Relaxed structures from a DFT study of atomic H adsorbed on Si-terminated MnP-type RhSi(011) (axes b < a < c) precovered with 8.8 I per nm²

They can include metastable forms and reference structures, such as a clean host or a free molecule. Learned potentials proposed many of the starting structures, and made any amorphous part.

A slab (HI14Rh48Si48), relaxed in rev-vdW-DF2 with the first 48 atoms held:
111
Lattice="13.2151 0 0 -5.5688 11.9845 0 0 0 22.5" pbc="T T F"
Si 12.645 1.027 6
Si 5.431 1.414 6
Si 7.949 4.023 6
Si 0.735 4.41 6
Si 3.253 7.019 6
Si 9.255 7.406 6
Si -1.443 10.016 6
Si 4.559 10.403 6
Rh 10.353 0.718 6.726
Rh 1.421 2.201 6.726
Rh 5.657 3.714 6.726
Rh 9.94 5.197 6.726
Rh 0.961 6.71 6.726
Rh 5.244 8.194 6.726
Rh -3.735 9.707 6.726
Rh 0.548 11.19 6.726
Rh 3.475 0.243 6.992
Rh 7.711 1.756 6.992
Rh -1.221 3.239 6.992
Rh 3.015 4.752 6.992
Rh 7.298 6.235 6.992
Rh -1.681 7.748 6.992
Rh 2.602 9.231 6.992
Rh 6.838 10.744 6.992
Si 3.701 2.543 7.718
Si 9.702 2.93 7.718
Si -0.995 5.539 7.718
Si 5.006 5.926 7.718
Si 7.524 8.535 7.718
Si 0.31 8.922 7.718
Si 2.828 11.531 7.718
Si -4.386 11.918 7.718
Si 0.161 2.173 8.795
Si 6.162 2.559 8.795
Si 8.68 5.169 8.795
Si 1.466 5.556 8.795
Si 3.984 8.165 8.795
Si -3.23 8.552 8.795
Si -0.712 11.161 8.795
Si 5.289 11.548 8.795
Rh 6.848 0.35 9.521
Rh 11.084 1.863 9.521
Rh 2.152 3.346 9.521
Rh 6.388 4.859 9.521
Rh -2.544 6.343 9.521
Rh 1.692 7.856 9.521
Rh 5.975 9.339 9.521
Rh -3.004 10.852 9.521
Rh 4.222 1.388 9.764
Rh 8.443 2.929 9.762
Rh -0.47 4.41 9.806
Rh 3.748 5.923 9.815
Rh 8.06 7.405 9.76
Rh -0.941 8.927 9.805
Rh 3.368 10.395 9.808
Rh 7.58 11.912 9.786
Si 9.074 0.743 10.478
Si 1.957 1.073 10.504
Si 4.404 3.7 10.51
Si 10.434 4.084 10.532
Si -0.291 6.721 10.518
Si 5.779 7.074 10.458
Si 8.234 9.71 10.489
Si 1.095 10.069 10.497
Si 11.687 0.746 11.546
Si 5.674 0.428 11.641
Si 0.952 3.411 11.604
Si 6.941 3.756 11.617
Si 9.463 6.359 11.588
Si 2.231 6.778 11.619
Si 4.758 9.342 11.601
Si -2.456 9.761 11.608
Rh 7.169 6.049 12.23
Rh 3.338 0.084 12.312
Rh -1.363 3.103 12.299
Rh -1.789 7.539 12.332
Rh 6.734 10.512 12.332
Rh 7.67 1.587 12.351
Rh 2.927 4.548 12.361
Rh 2.455 9.058 12.366
Rh 0.7 1.118 12.514
Rh 4.973 2.601 12.465
Rh 0.265 5.618 12.536
Rh 4.535 7.081 12.486
Rh 8.79 8.591 12.48
Rh -0.181 10.089 12.463
Rh 4.112 11.568 12.451
Rh 9.249 4.173 12.617
Si 9.966 1.874 13.074
Si 2.739 2.23 13.331
Si 5.246 4.886 13.272
Si -4.281 10.916 13.343
Si 1.872 11.281 13.33
Si -1.964 5.234 13.449
Si 0.397 7.943 13.384
Si 6.605 8.118 13.36
H 8.091 5.391 13.503
I -1.221 11.156 14.649
I -0.62 2.018 14.692
I 1.636 4.94 14.716
I -3.159 7.848 14.668
I 3.404 8.014 14.697
I 5.376 10.89 14.681
I 8.426 2.723 14.94
I 5.468 4.574 15.77
I 2.014 11.36 15.946
I 2.898 2.043 15.962
I 6.728 7.883 15.981
I 0.19 8.003 16.002
I -4.497 10.928 15.975
I -1.989 4.909 16.081

A slab (HI14Rh48Si48), relaxed in rev-vdW-DF2 with the first 48 atoms held:
111
Lattice="13.2151 0 0 -5.5688 11.9845 0 0 0 22.5" pbc="T T F"
Si 12.645 1.027 6
Si 5.431 1.414 6
Si 7.949 4.023 6
Si 0.735 4.41 6
Si 3.253 7.019 6
Si 9.255 7.406 6
Si -1.443 10.016 6
Si 4.559 10.403 6
Rh 10.353 0.718 6.726
Rh 1.421 2.201 6.726
Rh 5.657 3.714 6.726
Rh 9.94 5.197 6.726
Rh 0.961 6.71 6.726
Rh 5.244 8.194 6.726
Rh -3.735 9.707 6.726
Rh 0.548 11.19 6.726
Rh 3.475 0.243 6.992
Rh 7.711 1.756 6.992
Rh -1.221 3.239 6.992
Rh 3.015 4.752 6.992
Rh 7.298 6.235 6.992
Rh -1.681 7.748 6.992
Rh 2.602 9.231 6.992
Rh 6.838 10.744 6.992
Si 3.701 2.543 7.718
Si 9.702 2.93 7.718
Si -0.995 5.539 7.718
Si 5.006 5.926 7.718
Si 7.524 8.535 7.718
Si 0.31 8.922 7.718
Si 2.828 11.531 7.718
Si -4.386 11.918 7.718
Si 0.161 2.173 8.795
Si 6.162 2.559 8.795
Si 8.68 5.169 8.795
Si 1.466 5.556 8.795
Si 3.984 8.165 8.795
Si -3.23 8.552 8.795
Si -0.712 11.161 8.795
Si 5.289 11.548 8.795
Rh 6.848 0.35 9.521
Rh 11.084 1.863 9.521
Rh 2.152 3.346 9.521
Rh 6.388 4.859 9.521
Rh -2.544 6.343 9.521
Rh 1.692 7.856 9.521
Rh 5.975 9.339 9.521
Rh -3.004 10.852 9.521
Rh 4.222 1.388 9.764
Rh 8.443 2.929 9.762
Rh -0.47 4.41 9.806
Rh 3.748 5.923 9.815
Rh 8.06 7.405 9.76
Rh -0.941 8.927 9.806
Rh 3.368 10.395 9.808
Rh 7.581 11.912 9.786
Si 9.075 0.743 10.477
Si 1.957 1.073 10.505
Si 4.405 3.7 10.511
Si 10.434 4.084 10.532
Si -0.291 6.721 10.518
Si 5.779 7.075 10.458
Si 8.234 9.711 10.488
Si 1.095 10.069 10.497
Si 11.687 0.746 11.545
Si 5.673 0.427 11.64
Si 0.952 3.411 11.604
Si 6.94 3.755 11.617
Si 9.463 6.358 11.589
Si 2.231 6.778 11.619
Si 4.759 9.342 11.601
Si -2.457 9.761 11.609
Rh 7.169 6.049 12.23
Rh 3.338 0.084 12.315
Rh -1.363 3.102 12.299
Rh -1.79 7.539 12.332
Rh 6.734 10.512 12.331
Rh 7.669 1.586 12.352
Rh 2.927 4.548 12.362
Rh 2.455 9.058 12.366
Rh 0.7 1.119 12.514
Rh 4.973 2.6 12.465
Rh 0.265 5.618 12.536
Rh 4.535 7.081 12.486
Rh 8.789 8.59 12.478
Rh -0.182 10.089 12.463
Rh 4.112 11.568 12.45
Rh 9.25 4.171 12.617
Si 9.967 1.873 13.074
Si 2.739 2.23 13.332
Si 5.246 4.886 13.272
Si -4.28 10.916 13.341
Si 1.872 11.28 13.331
Si -1.964 5.233 13.448
Si 0.397 7.943 13.384
Si 6.605 8.117 13.361
H 8.089 5.387 13.502
I -0.621 2.017 14.692
I 1.635 4.94 14.717
I -3.153 7.857 14.668
I 3.403 8.013 14.697
I 5.376 10.888 14.679
I -1.213 11.168 14.65
I 8.424 2.72 14.938
I 5.467 4.571 15.769
I 2.019 11.357 15.948
I 2.893 2.045 15.965
I 6.728 7.881 15.981
I 0.19 8.004 16.002
I -4.495 10.928 15.973
I -1.994 4.912 16.079

A slab (HI14Rh48Si48), relaxed in rev-vdW-DF2 with the first 48 atoms held:
111
Lattice="13.2151 0 0 -5.5688 11.9845 0 0 0 22.5" pbc="T T F"
Si 12.645 1.027 6
Si 5.431 1.414 6
Si 7.949 4.023 6
Si 0.735 4.41 6
Si 3.253 7.019 6
Si 9.255 7.406 6
Si -1.443 10.016 6
Si 4.559 10.403 6
Rh 10.353 0.718 6.726
Rh 1.421 2.201 6.726
Rh 5.657 3.714 6.726
Rh 9.94 5.197 6.726
Rh 0.961 6.71 6.726
Rh 5.244 8.194 6.726
Rh -3.735 9.707 6.726
Rh 0.548 11.19 6.726
Rh 3.475 0.243 6.992
Rh 7.711 1.756 6.992
Rh -1.221 3.239 6.992
Rh 3.015 4.752 6.992
Rh 7.298 6.235 6.992
Rh -1.681 7.748 6.992
Rh 2.602 9.231 6.992
Rh 6.838 10.744 6.992
Si 3.701 2.543 7.718
Si 9.702 2.93 7.718
Si -0.995 5.539 7.718
Si 5.006 5.926 7.718
Si 7.524 8.535 7.718
Si 0.31 8.922 7.718
Si 2.828 11.531 7.718
Si -4.386 11.918 7.718
Si 0.161 2.173 8.795
Si 6.162 2.559 8.795
Si 8.68 5.169 8.795
Si 1.466 5.556 8.795
Si 3.984 8.165 8.795
Si -3.23 8.552 8.795
Si -0.712 11.161 8.795
Si 5.289 11.548 8.795
Rh 6.848 0.35 9.521
Rh 11.084 1.863 9.521
Rh 2.152 3.346 9.521
Rh 6.388 4.859 9.521
Rh -2.544 6.343 9.521
Rh 1.692 7.856 9.521
Rh 5.975 9.339 9.521
Rh -3.004 10.852 9.521
Rh 4.226 1.406 9.822
Rh 8.448 2.928 9.812
Rh -0.459 4.411 9.784
Rh 3.748 5.923 9.802
Rh 8.06 7.39 9.802
Rh -0.949 8.927 9.81
Rh 3.346 10.382 9.772
Rh 7.581 11.916 9.769
Si 8.253 9.714 10.448
Si 9.089 0.698 10.487
Si 1.944 1.067 10.528
Si 4.398 3.724 10.522
Si 10.467 4.085 10.489
Si -0.3 6.727 10.508
Si 5.788 7.061 10.476
Si 1.071 10.071 10.487
Si 11.657 0.757 11.544
Si 5.618 0.404 11.606
Si 0.947 3.39 11.606
Si 6.932 3.772 11.61
Si 9.45 6.376 11.609
Si 2.216 6.743 11.594
Si 4.74 9.362 11.581
Si -2.456 9.778 11.613
Rh -1.357 3.098 12.241
Rh 7.138 6.054 12.342
Rh 2.452 9.067 12.265
Rh 6.701 10.518 12.252
Rh 3.311 0.072 12.383
Rh 7.621 1.534 12.357
Rh 2.896 4.532 12.369
Rh 4.498 7.073 12.441
Rh -1.802 7.542 12.364
Rh 0.666 1.119 12.525
Rh 4.966 2.617 12.529
Rh 9.24 4.101 12.536
Rh 0.256 5.622 12.515
Rh 8.773 8.602 12.464
Rh -0.156 10.108 12.516
Rh 4.132 11.594 12.493
Si 9.93 1.888 13.119
Si 6.53 8.278 13.29
Si -4.346 10.915 13.323
Si 1.895 11.225 13.297
Si 2.709 2.224 13.392
Si 5.097 4.937 13.377
Si -1.949 5.214 13.389
Si 0.402 7.934 13.401
H 5.733 10.928 13.548
I 3.336 8.012 14.599
I 12.27 1.812 14.675
I 6.346 1.981 14.733
I 1.47 4.869 14.717
I 8.069 5.094 14.706
I -3.131 8.012 14.698
I -1.28 11.057 14.724
I 2.795 11.313 15.762
I 6.47 8.333 15.885
I 2.795 2.026 16.037
I -1.926 4.945 16.044
I 4.879 5.006 16.027
I -4.599 11.004 15.951
I 0.24 8.096 16.054

A slab (HI14Rh48Si48), relaxed in rev-vdW-DF2 with the first 48 atoms held:
111
Lattice="13.2151 0 0 -5.5688 11.9845 0 0 0 22.5" pbc="T T F"
Si 12.645 1.027 6
Si 5.431 1.414 6
Si 7.949 4.023 6
Si 0.735 4.41 6
Si 3.253 7.019 6
Si 9.255 7.406 6
Si -1.443 10.016 6
Si 4.559 10.403 6
Rh 10.353 0.718 6.726
Rh 1.421 2.201 6.726
Rh 5.657 3.714 6.726
Rh 9.94 5.197 6.726
Rh 0.961 6.71 6.726
Rh 5.244 8.194 6.726
Rh -3.735 9.707 6.726
Rh 0.548 11.19 6.726
Rh 3.475 0.243 6.992
Rh 7.711 1.756 6.992
Rh -1.221 3.239 6.992
Rh 3.015 4.752 6.992
Rh 7.298 6.235 6.992
Rh -1.681 7.748 6.992
Rh 2.602 9.231 6.992
Rh 6.838 10.744 6.992
Si 3.701 2.543 7.718
Si 9.702 2.93 7.718
Si -0.995 5.539 7.718
Si 5.006 5.926 7.718
Si 7.524 8.535 7.718
Si 0.31 8.922 7.718
Si 2.828 11.531 7.718
Si -4.386 11.918 7.718
Si 0.161 2.173 8.795
Si 6.162 2.559 8.795
Si 8.68 5.169 8.795
Si 1.466 5.556 8.795
Si 3.984 8.165 8.795
Si -3.23 8.552 8.795
Si -0.712 11.161 8.795
Si 5.289 11.548 8.795
Rh 6.848 0.35 9.521
Rh 11.084 1.863 9.521
Rh 2.152 3.346 9.521
Rh 6.388 4.859 9.521
Rh -2.544 6.343 9.521
Rh 1.692 7.856 9.521
Rh 5.975 9.339 9.521
Rh -3.004 10.852 9.521
Rh -0.958 8.909 9.74
Rh 4.246 1.417 9.757
Rh 8.45 2.936 9.802
Rh -0.463 4.392 9.787
Rh 3.756 5.932 9.799
Rh 8.055 7.399 9.812
Rh 3.36 10.396 9.804
Rh 7.571 11.925 9.812
Si 9.097 0.726 10.506
Si 1.982 1.063 10.474
Si 4.412 3.724 10.479
Si 10.486 4.061 10.5
Si -0.281 6.726 10.451
Si 5.787 7.059 10.511
Si 8.234 9.723 10.51
Si 1.067 10.046 10.489
Si 5.589 0.35 11.639
Si 11.604 0.755 11.613
Si 0.925 3.337 11.59
Si 6.929 3.764 11.605
Si 9.437 6.364 11.609
Si 2.244 6.744 11.593
Si 4.777 9.38 11.608
Si -2.458 9.782 11.61
Rh 3.279 0.089 12.233
Rh -1.766 7.529 12.246
Rh 7.59 1.534 12.313
Rh 2.914 4.519 12.313
Rh 2.46 9.024 12.303
Rh -1.394 3.035 12.353
Rh 0.27 5.533 12.404
Rh 7.151 6.038 12.369
Rh -0.191 10.064 12.425
Rh 6.754 10.528 12.366
Rh 0.676 1.101 12.462
Rh 4.955 2.578 12.46
Rh 9.214 4.092 12.483
Rh 4.539 7.105 12.503
Rh 8.807 8.565 12.469
Rh 4.063 11.574 12.517
Si 0.439 7.866 13.244
Si 2.765 2.152 13.334
Si 5.103 4.915 13.334
Si -1.92 5.229 13.33
Si -4.159 10.935 13.331
Si 1.779 11.159 13.313
Si 9.771 1.915 13.374
Si 6.594 8.207 13.361
I 6.277 1.958 14.646
I 1.573 4.952 14.633
I -2.738 8.319 14.617
I -0.411 2.023 14.692
I 8.199 5.132 14.702
H 0.373 7.845 14.737
I 3.321 8.063 14.685
I 5.427 10.951 14.703
I 1.244 10.735 15.817
I 9.53 1.891 16.012
I 2.961 1.974 15.965
I 4.9 4.983 15.987
I -1.677 5.251 15.968
I 6.761 8.07 16.007
I -4.322 10.982 15.983

A slab (HI14Rh48Si48), relaxed in rev-vdW-DF2 with the first 48 atoms held:
111
Lattice="13.2151 0 0 -5.5688 11.9845 0 0 0 22.5" pbc="T T F"
Si 12.645 1.027 6
Si 5.431 1.414 6
Si 7.949 4.023 6
Si 0.735 4.41 6
Si 3.253 7.019 6
Si 9.255 7.406 6
Si -1.443 10.016 6
Si 4.559 10.403 6
Rh 10.353 0.718 6.726
Rh 1.421 2.201 6.726
Rh 5.657 3.714 6.726
Rh 9.94 5.197 6.726
Rh 0.961 6.71 6.726
Rh 5.244 8.194 6.726
Rh -3.735 9.707 6.726
Rh 0.548 11.19 6.726
Rh 3.475 0.243 6.992
Rh 7.711 1.756 6.992
Rh -1.221 3.239 6.992
Rh 3.015 4.752 6.992
Rh 7.298 6.235 6.992
Rh -1.681 7.748 6.992
Rh 2.602 9.231 6.992
Rh 6.838 10.744 6.992
Si 3.701 2.543 7.718
Si 9.702 2.93 7.718
Si -0.995 5.539 7.718
Si 5.006 5.926 7.718
Si 7.524 8.535 7.718
Si 0.31 8.922 7.718
Si 2.828 11.531 7.718
Si -4.386 11.918 7.718
Si 0.161 2.173 8.795
Si 6.162 2.559 8.795
Si 8.68 5.169 8.795
Si 1.466 5.556 8.795
Si 3.984 8.165 8.795
Si -3.23 8.552 8.795
Si -0.712 11.161 8.795
Si 5.289 11.548 8.795
Rh 6.848 0.35 9.521
Rh 11.084 1.863 9.521
Rh 2.152 3.346 9.521
Rh 6.388 4.859 9.521
Rh -2.544 6.343 9.521
Rh 1.692 7.856 9.521
Rh 5.975 9.339 9.521
Rh -3.004 10.852 9.521
Rh -0.451 4.412 9.746
Rh 7.574 11.921 9.748
Rh 4.226 1.406 9.81
Rh 8.449 2.934 9.815
Rh 3.751 5.929 9.796
Rh 8.059 7.39 9.797
Rh -0.942 8.92 9.798
Rh 3.344 10.383 9.77
Si 8.239 9.72 10.429
Si 9.121 0.715 10.5
Si 1.919 1.08 10.535
Si 4.4 3.723 10.51
Si 10.497 4.067 10.48
Si -0.294 6.714 10.496
Si 5.788 7.062 10.49
Si 1.076 10.065 10.499
Si 5.647 0.404 11.611
Si 11.674 0.823 11.649
Si 0.906 3.347 11.625
Si 6.932 3.776 11.616
Si 9.444 6.357 11.602
Si 2.221 6.75 11.603
Si 4.728 9.366 11.58
Si -2.428 9.751 11.577
Rh -1.399 3.127 12.224
Rh 6.699 10.525 12.188
Rh 3.334 0.065 12.326
Rh 7.654 1.537 12.345
Rh 2.907 4.531 12.315
Rh -1.803 7.528 12.346
Rh 2.445 9.064 12.299
Rh 7.13 6.069 12.361
Rh 4.975 2.61 12.518
Rh 9.205 4.106 12.487
Rh 0.263 5.603 12.494
Rh 4.497 7.093 12.453
Rh 8.772 8.596 12.45
Rh -0.169 10.101 12.515
Rh 4.132 11.57 12.481
Rh 0.725 1.128 12.562
Si -4.263 10.881 13.148
Si 9.97 1.908 13.286
Si 6.541 8.302 13.316
Si 1.895 11.216 13.328
Si 2.727 2.228 13.419
Si 5.088 4.945 13.368
Si -1.934 5.155 13.365
Si 0.402 7.912 13.36
H 5.614 11.002 13.456
I 3.405 8.089 14.634
I 6.366 1.968 14.697
I 1.495 4.753 14.667
I 8.107 5.068 14.7
I -3.156 7.963 14.686
I -1.423 11.029 14.697
I -5.341 11.925 15.215
I 10.202 1.605 15.781
I 6.645 8.505 15.896
I -1.819 4.941 16
I 4.919 5.088 15.988
I 0.19 7.937 15.997
I 2.075 11.042 15.952
I 2.984 2.001 16.09

A slab (I14Rh48Si48), relaxed in rev-vdW-DF2 with the first 48 atoms held:
110
Lattice="13.2151 0 0 -5.5688 11.9845 0 0 0 22.5" pbc="T T F"
Si 12.645 1.027 6
Si 5.431 1.414 6
Si 7.949 4.023 6
Si 0.735 4.41 6
Si 3.253 7.019 6
Si 9.255 7.406 6
Si -1.443 10.016 6
Si 4.559 10.403 6
Rh 10.353 0.718 6.726
Rh 1.421 2.201 6.726
Rh 5.657 3.714 6.726
Rh 9.94 5.197 6.726
Rh 0.961 6.71 6.726
Rh 5.244 8.194 6.726
Rh -3.735 9.707 6.726
Rh 0.548 11.19 6.726
Rh 3.475 0.243 6.992
Rh 7.711 1.756 6.992
Rh -1.221 3.239 6.992
Rh 3.015 4.752 6.992
Rh 7.298 6.235 6.992
Rh -1.681 7.748 6.992
Rh 2.602 9.231 6.992
Rh 6.838 10.744 6.992
Si 3.701 2.543 7.718
Si 9.702 2.93 7.718
Si -0.995 5.539 7.718
Si 5.006 5.926 7.718
Si 7.524 8.535 7.718
Si 0.31 8.922 7.718
Si 2.828 11.531 7.718
Si -4.386 11.918 7.718
Si 0.161 2.173 8.795
Si 6.162 2.559 8.795
Si 8.68 5.169 8.795
Si 1.466 5.556 8.795
Si 3.984 8.165 8.795
Si -3.23 8.552 8.795
Si -0.712 11.161 8.795
Si 5.289 11.548 8.795
Rh 6.848 0.35 9.521
Rh 11.084 1.863 9.521
Rh 2.152 3.346 9.521
Rh 6.388 4.859 9.521
Rh -2.544 6.343 9.521
Rh 1.692 7.856 9.521
Rh 5.975 9.339 9.521
Rh -3.004 10.852 9.521
Rh 8.068 7.408 9.745
Rh 4.22 1.387 9.762
Rh 8.438 2.931 9.756
Rh -0.463 4.409 9.8
Rh 3.75 5.927 9.818
Rh -0.943 8.926 9.8
Rh 3.366 10.393 9.803
Rh 7.581 11.91 9.785
Si 9.077 0.742 10.471
Si 1.956 1.071 10.503
Si 4.413 3.703 10.514
Si 10.451 4.082 10.503
Si -0.295 6.72 10.511
Si 5.8 7.059 10.476
Si 8.233 9.706 10.487
Si 1.093 10.065 10.495
Si 11.688 0.735 11.543
Si 5.657 0.421 11.635
Si 0.965 3.405 11.605
Si 9.421 6.335 11.623
Si 2.222 6.772 11.619
Si 4.747 9.336 11.597
Si -2.468 9.75 11.604
Si 6.947 3.786 11.654
Rh 7.114 6.103 12.21
Rh 3.332 0.075 12.305
Rh 7.65 1.564 12.329
Rh -1.341 3.076 12.283
Rh -1.8 7.526 12.313
Rh 6.727 10.505 12.329
Rh 2.93 4.549 12.365
Rh 2.435 9.058 12.366
Rh 4.105 11.564 12.447
Rh 0.706 1.109 12.516
Rh 4.974 2.597 12.465
Rh 9.241 4.112 12.502
Rh 0.257 5.608 12.528
Rh 4.505 7.093 12.484
Rh 8.78 8.586 12.48
Rh -0.194 10.085 12.456
Si 9.961 1.867 13.062
Si 2.746 2.227 13.328
Si 5.258 4.898 13.277
Si -4.289 10.908 13.347
Si 1.863 11.278 13.324
Si -2.001 5.205 13.393
Si 0.38 7.934 13.376
Si 6.592 8.123 13.367
I -1.248 11.123 14.645
I -0.631 2.01 14.683
I 1.62 4.932 14.712
I -3.165 7.837 14.658
I 3.392 8.015 14.7
I 5.366 10.88 14.676
I 8.342 2.789 14.85
I 5.424 4.608 15.796
I 1.997 11.389 15.93
I 2.909 2.034 15.958
I -2.049 4.881 16.03
I 6.723 7.891 15.999
I 0.173 7.99 15.996
I -4.511 10.929 15.986
